Calculated properties

Compound & Space group & Functional & Result \\
\hline
double perovskite O$_{6}$RuSr$_{2}$Tm & - & DFT (r2SCAN) & average Bader charge of Sr 1.62 e; average Bader charge of Tm 2.15 e; average Bader charge of Ru 2.15 e; average Bader charge of O -1.26 e \\
magnesium copper aluminum silicide Mg$_{9}$Cu$_{2}$Al$_{3}$Si$_{7}$ & No. 174 & DFT (r2SCAN) & average Bader charge of Mg 1.59 e; average Bader charge of Cu -1.28 e; average Bader charge of Al 1.62 e; average Bader charge of Si -2.37 e \\
strontium plutonium chloride Sr$_{2}$PuCl$_{8}$ & No. 12 & r²SCAN+U & average Bader charge of Sr 1.67 e; average Bader charge of Pu 2.32 e; average Bader charge of Cl -0.71 e \\
Ba$_{7}$Al$_{4}$Sn$_{9}$ intermetallic & No. 42 & DFT (r2SCAN) & average Bader charge of Ba 1.24 e; average Bader charge of Al 0.85 e; average Bader charge of Sn -1.34 e \\
SrPd4SnP2 & P4/mmm & DFT (r2SCAN) & average Bader charge of Sr 1.41 e; average Bader charge of Pd -0.32 e; average Bader charge of Sn 0.69 e; average Bader charge of P -0.42 e \\
rutile PtO2 & P42/mnm & DFT (r2SCAN) & average Bader charge of Pt 1.75 e; average Bader charge of O -0.87 e \\
Mo14NbSc & Cmmm & DFT (r2SCAN) & average Bader charge of Sc 1.34 e; average Bader charge of Nb 0.56 e; average Bader charge of Mo -0.14 e \\
Zr$_{5}$Ga$_{2}$Al intermetallic & No. 140 & DFT (r2SCAN) & average Bader charge of Zr 0.98 e; average Bader charge of Ga -1.61 e; average Bader charge of Al -1.67 e \\
BrCuErO$_{6}$Te$_{2}$ & No. 14 & r²SCAN+U & average Bader charge of Er 2.30 e; average Bader charge of Cu 1.22 e; average Bader charge of Te 2.34 e; average Bader charge of Br -0.69 e; average Bader charge of O -1.25 e \\
BIr$_{2}$Si$_{2}$Sr$_{2}$ & No. 12 & DFT (r2SCAN) & average Bader charge of Sr 1.40 e; average Bader charge of Ir -1.80 e; average Bader charge of Si 0.35 e; average Bader charge of B 0.10 e \\
Na$_{3}$Nd$_{2}$SbSe$_{6}$ & No. 12 & r²SCAN+rVV10 & average Bader charge of Na 0.86 e; average Bader charge of Nd 1.87 e; average Bader charge of Sb 1.09 e; average Bader charge of Se -1.23 e \\
Cr$_{2}$O$_{10}$P$_{3}$ & No. 11 & r²SCAN+U & average Bader charge of Cr 1.81 e; average Bader charge of P 3.89 e; average Bader charge of O -1.53 e \\
cesium potassium sodium antimonide CsKNaSb & No. 164 & r²SCAN+rVV10 & average Bader charge of Cs 0.62 e; average Bader charge of K 0.71 e; average Bader charge of Na 0.75 e; average Bader charge of Sb -2.09 e \\
LaFe$_{2}$Al$_{9}$ intermetallic & No. 191 & DFT (r2SCAN) & average Bader charge of La 1.46 e; average Bader charge of Fe -5.17 e; average Bader charge of Al 0.99 e \\
thallium bismuth iron oxide Tl$_{2}$BiFeO$_{6}$ & No. 15 & r²SCAN+U & average Bader charge of Tl 1.52 e; average Bader charge of Bi 1.89 e; average Bader charge of Fe 1.96 e; average Bader charge of O -1.15 e \\
potassium sodium zinc oxide KNaZnO$_{2}$ & No. 15 & DFT (r2SCAN) & average Bader charge of K 0.81 e; average Bader charge of Na 0.84 e; average Bader charge of Zn 1.16 e; average Bader charge of O -1.41 e \\
CaNiSn$_{3}$ intermetallic & No. 65 & DFT (r2SCAN) & average Bader charge of Ca 1.40 e; average Bader charge of Ni -0.62 e; average Bader charge of Sn -0.26 e \\
BaBiLuO$_{6}$Sr & No. 7 & DFT (r2SCAN) & average Bader charge of Ba 1.57 e; average Bader charge of Sr 1.63 e; average Bader charge of Lu 2.19 e; average Bader charge of Bi 2.59 e; average Bader charge of O -1.33 e \\
YBO2Te & Cmc21 & DFT (r2SCAN) & average Bader charge of Y 2.08 e; average Bader charge of B 2.43 e; average Bader charge of O -1.61 e; average Bader charge of Te -1.28 e \\
TaIrAl & I4mm & DFT (r2SCAN) & average Bader charge of Ta 0.53 e; average Bader charge of Ir -2.00 e; average Bader charge of Al 1.46 e \\
Br$_{9}$Rb$_{3}$Sb$_{2}$ & No. 14 & r²SCAN+rVV10 & average Bader charge of Rb 0.86 e; average Bader charge of Sb 1.41 e; average Bader charge of Br -0.60 e \\
Nb2SeS3 & P3m1 & r²SCAN+rVV10 & average Bader charge of Nb 1.68 e; average Bader charge of Se -0.71 e; average Bader charge of S -0.88 e \\
SrRhAl$_{9}$ intermetallic & No. 194 & DFT (r2SCAN) & average Bader charge of Sr 1.34 e; average Bader charge of Rh -4.85 e; average Bader charge of Al 0.39 e \\
Lu(ClO4)3·3H2O & P-1 & r²SCAN+rVV10 & average Bader charge of Lu 2.36 e; average Bader charge of H 0.65 e; average Bader charge of Cl 3.38 e; average Bader charge of O -1.10 e \\